Simulation summary

* monoclinic hafnium(IV) oxide in P2₁/c, no. 14, Oᵢ center, charge +1, spin 1/2, about C1 symmetry, nucleus: O with 3 Hf at 2.05 to 2.13 Å and 1 O at 2.30 Å, 2.3 Å from the atom with the most spin: PBEsol on HSE06 geometries ¹⁷O Fermi contact term -17.4 MHz, b(¹⁷O) in A∥ = a + 2b -18.2 MHz, ¹⁷O quadrupole coupling constant 1.09 MHz, net spin within the atom's Voronoi cell 0.113 electrons
* complexation equilibrium [Sr(H₂O)₉]²⁺ + C₂H₄NO₂⁻ ⇌ [Sr(C₂H₄NO₂)(H₂O)₇]⁺ + 2 H₂O in water, ligand, in any protonation state: glycinate: ωB97M-V/C-PCM//B3LYP-D4 with no outer waters (remark: the same calculation in ωB97M-V/SMD missed its lab check) log10 of the stability constant at 25 °C 8.1
* wurtzite BeO in P63mc, F on O's site next to interstitial H, charge 0, atom: F with 2 Be at 1.55 to 1.56 Å, part of the defect: r2SCAN ΔSCF (remark: such values missed their lab check, which had only other elements) F 1s core-level shift with respect to F_O in the +1 charge state -2.15 eV, initial-state contribution to the F 1s core-level shift relative to substitutional F on the O site in charge state +1 -2.44 eV, final-state screening term in ΔEB(F 1s) relative to F_O(q = +1) 0.29 eV
* gas-phase reaction SiH3(NSi2H6) → SiH(NSi2H6) + H2, NSi2H6: disilylamido: transition-state theory on ωB97M-V//PBE0-D3(BJ) (remark: not checked against measurements) log10 of the first-order rate coefficient at the high-pressure limit, in s⁻¹, at 200 °C -14.6, log10 of the first-order rate coefficient at the high-pressure limit, in s⁻¹, at 300 °C -9.6, log10 of the first-order rate coefficient at the high-pressure limit, in s⁻¹, at 400 °C -6.0
* gaseous RuCl2(CO)3⁺, doublet, cation of: tricarbonyldichlororuthenium: ωB97X-D3(BJ) Hirshfeld spin per CO 0.00
* AlN in P63mc, Sb on Al's site at the I2 stacking fault on (0001), charge 0: DFT (r2SCAN) (remark: not checked against measurements; a lower structure may be missing) segregation energy at the site closest to the fault plane (negative = bound) -0.449 eV, Δγ per 1% of sites (dilute random solution estimate) -4.7 mJ/m²
* decomposition of chemisorbed or physisorbed CH₃C(CH₂)CH₃ to surface-bound CH₃C(CH₂)CH₂ and H on Al/Ni-terminated NiAl(110): harmonic transition-state theory on optB88-vdW//rev-vdW-DF2 (remark: the same calculation in rev-vdW-DF2 missed its lab check on barriers) 200 °C forward rate constant, log10(k/s⁻¹) 3.4, 300 °C forward rate constant, log10(k/s⁻¹) 4.8, 400 °C forward rate constant, log10(k/s⁻¹) 5.9, log10 kb (s⁻¹ per site, unit coverages) at 300 °C 7.9, log10 γ at 300 °C, γ = reaction probability per gas-surface collision -6.2
* amorphous InGaZnO₄ cooled from the melt at 3 K/ps, In atom (neighbours O at 2.05, 2.09, 2.14, 2.15 and 2.28 Å; nearest metal Zn at 2.83 Å; 4.32 Å from the defect) at an O vacancy (charge +1; the missing O was bonded to 1 In, 1 Ga and 1 Zn; nearest metals In at 2.0 Å, Zn at 2.0 Å, Ga at 2.6 Å, Ga at 3.2 Å and In at 3.8 Å): LAK on r2SCAN geometries (remark: not checked against measurements; a learned potential made the glass; it may ionize in a larger cell; the isotropic part lacks core polarization; this form is never the stable one in HSE06) ¹¹⁵In isotropic hyperfine coupling constant 94.0 MHz, smallest-magnitude principal value of the ¹¹⁵In hyperfine tensor 92.0 MHz, principal ¹¹⁵In hyperfine coupling constant of intermediate magnitude 92.0 MHz, ¹¹⁵In HFCC (largest-magnitude principal component) 98.0 MHz